First-principles data

K4Cu3O2(BO3) (space group Pnma)
functional: r²SCAN+U
atomic volume: 18.1 Å^3/atom

Re2SiO6 (space group P-31m)
functional: r2SCAN
formation energy from the elements: -2.02 eV/atom

Ta3SiC (space group Cmcm)
functional: r2SCAN
bulk elastic modulus: 256 GPa

KCaCrO4F (space group P21/c), temperature: 300
functional: Boltzmann equation in the hybrid HSE06
mean phonon thermal conductivity at room temperature from Boltzmann transport with the HSE06 hybrid functional: 0.84 W/m-K
smallest eigenvalue of κ_lat (HSE06, phonon BTE, T = 300 K): 0.66 W/m-K
max/min LTC anisotropy at room temperature (DFT-HSE06 + BTE): 1.52
phonon ⟨Γ/ω⟩ at room temperature (HSE06, BTE): 7.95 %
HSE06 BTE fraction of phonon thermal conductivity arising from intermode tunneling at room temperature: 47.53 %

Cu5CdSn2Te4Se4 (space group P-42m)
functional: r2SCAN
elastic shear modulus: 20 GPa
Young's modulus (Y): 54 GPa

Cu2InAlSe4 (space group I-4)
functional: r2SCAN
magnetization M: 0.00 μB/atom

MgTe9 (space group C2), temperature: 300
functional: Boltzmann equation in r²SCAN+rVV10
average lattice thermal conductivity at room temperature from the Boltzmann transport equation with r2SCAN: 0.70 W/m-K
worst-direction phonon thermal conductivity kph at room temperature (Boltzmann transport, r2SCAN): 0.65 W/m-K
lattice thermal conductivity anisotropy ratio κ_max/κ_min at room temperature (BTE, r2SCAN): 1.14
average relative linewidth ⟨Γ/ω⟩ at room temperature from the r2SCAN phonon Boltzmann equation: 2.67 %
coherence fraction κC/(κP + κC) at room temperature from r2SCAN BTE calculations: 12.10 %

ScHO (space group F-43m)
functional: an optimally tuned hybrid (PBE-based)
calculated Eg^dir − Eg (optimally tuned hybrid): 0.73 eV
tuned short-range Fock exchange fraction α: 36.2 %
Wannier spread Ω of the orbital used for tuning: 1.38 Å²